Calculations on the Ta$_\text{i}$ defect in baddeleyite-type HfO$_{2}$ (net spin 1 μB at charge +2 and 0 μB at charge +1) with HISS (remark: the host also self-traps holes; such values missed their lab check) yield an emission bandwidth at 0 K for hole capture by a center of charge +1 of 0.46 eV.